Calculated properties

Compound & Space group & Case & Theory & Remark & Result \\
\hline
Ni$_{4}$Au$_{2}$Si$_{7}$ (001) surface & C2/m & 7.5-Å-thick slab & hybrid DFT (HSE06) & - & DOS near E$_{F}$ (about ±0.2 eV) 0.362 states/eV per atom \\
Sc$_{2}$Au$_{4}$ZnGa (11$\bar{2}$0) surface & R$\bar{3}$m & 9.2-Å-thick slab & hybrid DFT (HSE06) & - & DOS near E$_{F}$ (about ±0.2 eV) 0.468 states/eV per atom \\
Ti$_{2}$Ge (101) surface & I4/mcm & 15.6-Å-thick slab & hybrid DFT (HSE06) & - & DOS near E$_{F}$ (about ±0.2 eV) 0.391 states/eV per atom \\
FeCo$_{3}$ (100) surface & I4/mmm & 5.2-Å-thick slab & hybrid DFT (HSE06) & - & DOS near E$_{F}$ (about ±0.2 eV) 0.246 states/eV per atom; spin polarization ratio near the Fermi energy -25.81 %; maximum spin magnetic moment on a single atom 3.339 μ_B \\
NbRh$_{2}$Al (110) surface & P4/mmm & 4.1-Å-thick slab & TM & - & DOS near E$_{F}$ (about ±0.2 eV) 0.978 states/eV per atom \\
Ru3GaAl2 & Cmmm & (010) surface, 12.6 Å film & hybrid DFT (HSE06) & - & DOS near E$_{F}$ (about ±0.2 eV) 0.646 states/eV per atom \\
NbCu$_{2}$Zn$_{3}$ (110) surface & P4/mmm & 8.0-Å-thick slab & hybrid DFT (HSE06) & - & DOS near E$_{F}$ (about ±0.2 eV) 0.360 states/eV per atom \\
Ta4In & I4/m & (001) surface, 6.9 Å film & r2SCAN+SOC & - & DOS near E$_{F}$ (about ±0.2 eV) 0.795 states/eV per atom \\
SrPdAgAs$_{2}$ & P4/nmm & - & DFT (r2SCAN) & - & DOS near E$_{F}$ (about ±0.2 eV) 0.270 states/eV per atom \\
Ti$_{2}$TaMo$_{3}$ (110) surface & P4mm & 8.9-Å-thick slab & DFT-PBEsol & - & DOS near E$_{F}$ (about ±0.2 eV) 1.014 states/eV per atom \\
TaPt$_{2}$Ni (100) surface & Pmmn & 11.0-Å-thick slab & SG4 & - & DOS near E$_{F}$ (about ±0.2 eV) 0.513 states/eV per atom \\
PtAuAg$_{2}$ (010) surface & C2/m & 8.5-Å-thick slab & DFT (LDA) & doubtful & DOS near E$_{F}$ (about ±0.2 eV) 0.426 states/eV per atom \\
Sc$_{7}$Ge$_{2}$Te$_{2}$ (010) surface & Imm2 & 6.9-Å-thick slab & BEEF-vdW & - & DOS near E$_{F}$ (about ±0.2 eV) 1.317 states/eV per atom \\
PdCu (10$\bar{1}$0) surface & R$\bar{3}$m & 9.3-Å-thick slab & HISS & - & DOS near E$_{F}$ (about ±0.2 eV) 0.265 states/eV per atom \\
SrMgAg & - & film, in (100) orientation,, thickness: approx. 9 Å, indexing: ordered cell & hybrid DFT (HSE06) & - & DOS near E$_{F}$ (about ±0.2 eV) 0.463 states/eV per atom \\
V$_{2}$MoRu$_{3}$ & P4/mmm & - & DFT (LDA) & - & DOS near E$_{F}$ (about ±0.2 eV) 1.031 states/eV per atom \\
V2WRh & P4/mmm & - & DFT (r2SCAN) & - & DOS near E$_{F}$ (about ±0.2 eV) 1.069 states/eV per atom \\
ZrIrNiAl (110) surface & F$\bar{4}$3m & 8.8-Å-thick slab & BEEF-vdW & - & DOS near E$_{F}$ (about ±0.2 eV) 0.678 states/eV per atom \\
HfTaSi & - & film, in (001) orientation,, thickness: approx. 7 Å, indexing: ordered cell & DFT (r2SCAN) & - & DOS near E$_{F}$ (about ±0.2 eV) 0.576 states/eV per atom \\
Ti$_{2}$Ni$_{3}$Cu & P$\bar{3}$m1 & - & DFT-PBEsol & - & DOS near E$_{F}$ (about ±0.2 eV) 0.885 states/eV per atom; G$_{VRH}$ 44.24 GPa; VRH-averaged elastic modulus E 122.9 GPa; c$_{11}$ 273.3 GPa; c$_{12}$ 159.7 GPa; c$_{13}$ 123.9 GPa \\
Ba$_{5}$ZnIn$_{2}$ (010) surface & Pbam & 7.1-Å-thick slab & hybrid DFT (HSE06) & - & DOS near E$_{F}$ (about ±0.2 eV) 0.703 states/eV per atom \\
NaLi$_{2}$CrO$_{4}$ (100) surface & I$\bar{4}$2m & 7.5-Å-thick slab & DFT (r2SCAN) & - & DOS near E$_{F}$ (about ±0.2 eV) 0.311 states/eV per atom; spin polarization ratio near the Fermi energy 100 %; maximum spin magnetic moment on a single atom 1.191 μ_B \\
Fe2Zr3Si4 & - & (010) film, about 8 Å thick (on the ordered crystal's own axes), with Co for the outermost Fe & HISS & - & DOS near E$_{F}$ (about ±0.2 eV) 0.281 states/eV per atom; spin polarization ratio near the Fermi energy -7.60 %; maximum spin magnetic moment on a single atom 2.404 μ_B \\
VGe2O6 & C2/c & (001) surface, 10.4 Å film & DFT-PBEsol & - & DOS near E$_{F}$ (about ±0.2 eV) 0.237 states/eV per atom; spin polarization ratio near the Fermi energy 99.99 %; maximum spin magnetic moment on a single atom 1.197 μ_B \\
NbPtSi (110) surface & Pnma & 6.6-Å-thick slab & EV93 & - & DOS near E$_{F}$ (about ±0.2 eV) 0.574 states/eV per atom \\
SrAu2In & P63/mmc & (10-10) surface, 8.3 Å film & DFT-PBEsol & - & DOS near E$_{F}$ (about ±0.2 eV) 0.551 states/eV per atom \\
TiB & Cmcm & (100) surface, 6.5 Å film & hybrid DFT (HSE06) & - & DOS near E$_{F}$ (about ±0.2 eV) 0.446 states/eV per atom \\
Cr$_{4}$Fe$_{5}$ & I4/mmm & - & DFT (r2SCAN) & - & DOS near E$_{F}$ (about ±0.2 eV) 0.621 states/eV per atom; spin polarization ratio near the Fermi energy 25.44 %; maximum spin magnetic moment on a single atom 2.587 μ_B \\
Ir$_{2}$Rh & Immm & - & HISS & - & DOS near E$_{F}$ (about ±0.2 eV) 0.638 states/eV per atom; mean Fermi speed 7.170 10⁵ m/s \\
CoNi$_{3}$Al$_{3}$ (100) surface & Imm2 & 4.0-Å-thick slab & DFT (r2SCAN) & - & DOS near E$_{F}$ (about ±0.2 eV) 0.776 states/eV per atom; spin polarization ratio near the Fermi energy -33.37 %; maximum spin magnetic moment on a single atom 1.831 μ_B \\
LaAu4AgGa2 & R-3m & - & DFT (r2SCAN) & - & DOS near E$_{F}$ (about ±0.2 eV) 0.337 states/eV per atom \\
TaAu & - & film, in (101) orientation,, slab thickness ca. 8 Å, Miller indices {221} in the underlying cubic lattice, Hg substitution at the outermost Au positions & DFT (r2SCAN) & - & DOS near E$_{F}$ (about ±0.2 eV) 0.672 states/eV per atom \\